{"formula": "Pd5BiSe2 (palladium bismuth selenide)", "case": "isolated sheet", "xc": "r2SCAN", "work function [eV]": 4.9}
{"formula": "La2RhPdGe4 (lanthanum rhodium palladium germanide)", "sg": "Amm2", "case": "(1 1 0) face, slab thickness = 4.6 Å", "xc": "HISS", "work function [eV]": 3.7}
{"formula": "trigonal BaSi2", "sg": "P-3m1", "case": "(10-11) face, slab thickness = 11.6 Å", "xc": "r2SCAN", "work function [eV]": 3.0}
{"formula": "intermetallic ZrRhCuIn", "sg": "F-43m", "case": "(1 1 0) face, slab thickness = 11.3 Å", "xc": "r2SCAN", "work function [eV]": 4.0}
{"formula": "RuPt5", "sg": "P4/mmm", "case": "(110) surface, 7.7 Å film", "xc": "PBEsol", "work function [eV]": 5.6}
{"formula": "IrCu3", "sg": "P63/mmc", "case": "(10-10) surface, 9.0 Å film", "xc": "PBEsol", "work function [eV]": 5.0}
{"formula": "intermetallic Cs5CuBi2", "sg": "R-3m", "case": "(11-20) face, slab thickness = 16.1 Å", "xc": "rev-vdW-DF2", "remark": "doubtful", "work function [eV]": 2.4}
{"formula": "AlBiO4 (aluminum bismuth oxide)", "sg": "Cmmm", "case": "(1 0 0) face, slab thickness = 9.7 Å", "xc": "PBEsol", "work function [eV]": 7.0}